DFT (PBEsol) run on TiSiC2 in Cm, As substituting for C (site 3 of 10), 1 in 20 (remark: doubtful: it includes the strain energy of another functional's geometry) finished: substitution energy = 2.14 eV
DFT-LDA run on ordered MoSe0.5Te1.5 in P3m1, #156, Cl replacing Te (site 3 of 3), 1 in 12 (remark: doubtful: it includes the strain energy of another functional's geometry) finished: substitution energy = -0.68 eV
PET-MAD-S 1.6 (machine-learned potential) run on RhPtO4 in Cmmm, #65, Bi replacing Rh, 1 in 4 finished: substitution energy = 0.12 eV
r2SCAN meta-GGA run on LiSc2Pt in Fm-3m, #225, Ti replacing Sc, 1 in 16 finished: substitution energy = 0.75 eV
DFT (PBE) run on LiInOTe in Pmm2, #25, Sn replacing In, 1 in 8 (remark: doubtful: it includes the strain energy of another functional's geometry) finished: substitution energy = 0.17 eV
PET-OMat-S (machine-learned potential) run on ReSi in P213, Ru substituting for Re, 1 in 16 finished: substitution energy = -0.62 eV
PET-OMAD-S (machine-learned potential) run on Pb3SSe2 in I4/mmm, #139, As replacing Se, 1 in 10 finished: substitution energy = 1.24 eV
PET-OMat-S (machine-learned potential) run on BeZnO2 in P3m1, Li substituting for Be, 1 in 9 finished: substitution energy = 1.63 eV
r2SCAN meta-GGA run on SrPt2 in Fd-3m, #227, Ba replacing Sr, 1 in 8 finished: substitution energy = 0.29 eV
DFT (PBEsol) run on TiSiO4 in C2, B substituting for Si, 1 in 6 finished: substitution energy = 3.97 eV
DFT (PBEsol) run on NbWSe3Te in P3m1, Ta substituting for Nb, 1 in 4 (remark: doubtful: it includes the strain energy of another functional's geometry) finished: substitution energy = 0.26 eV
PET-OMat-S (machine-learned potential) run on ordered Zr0.25Ti0.75Si in Cmc2_1, #36, Al replacing Si (site 3 of 3), 1 in 16 finished: substitution energy = 0.83 eV
SevenNet-l3i5 (machine-learned potential) run on TaVS4 in P-6m2, #187, Cr replacing Ta, 1 in 4 (remark: doubtful: it includes the strain energy of another functional's geometry) finished: substitution energy = 1.44 eV
DFT-LDA run on ordered Mg0.25Zn0.75O in P3m1, #156, Y replacing Mg, 1 in 4 finished: substitution energy = -0.37 eV
PBEsol+D3 run on ordered Mg0.25Cd0.5Zn0.25O in P3m1, #156, La replacing Mg, 1 in 4 (remark: doubtful: it includes the strain energy of another functional's geometry) finished: substitution energy = -1.38 eV
DFT (PBEsol) run on Ag6InSn in P4/mmm, #123, As replacing Sn, 1 in 4 (remark: doubtful: it includes the strain energy of another functional's geometry) finished: substitution energy = 0.34 eV
MACE-MPA-0+D3(BJ) (machine-learned potential) run on WMo2S6 in Cm, #8, vanadium replacing Mo (site 2 of 2), 1 in 6 finished: substitution energy = 0.05 eV
MACE-MPA-0 (machine-learned potential) run on YSc4N5 in R-3m, #166, C replacing N (site 2 of 3), 1 in 15 finished: substitution energy = 3.38 eV
PET-MAD-S 1.6 (machine-learned potential) run on Sc2AgGeN4 in P-6m2, #187, Mo replacing Sc, 1 in 8 finished: substitution energy = 2.45 eV
PET-OMat-S+D3(BJ) (machine-learned potential) run on WMoSe4 in P-6m2, V substituting for Mo, under -1.2% of biaxial strain in the (0001) plane, 1 in 4 finished: substitution energy = -0.14 eV
DFT (PBEsol) run on copper aluminium ditelluride (CuAlTe2) in R-3m, #166, Zn replacing Cu, 1 in 7 finished: substitution energy = -0.45 eV
PW91 run on Cu3Sn in P63/mmc, Zn substituting for Sn, 1 in 6 (remark: doubtful: it includes the strain energy of another functional's geometry) finished: substitution energy = -0.07 eV
PBE+D3(BJ) run on ordered HfS0.25Se1.5Te0.25 in Pm, #6, Cl replacing Se (site 4 of 6), 1 in 12 finished: substitution energy = -0.46 eV
DFT (PBE) run on Mg2ZnS3 in Immm, #71, Cu replacing Zn, 1 in 5 finished: substitution energy = 1.40 eV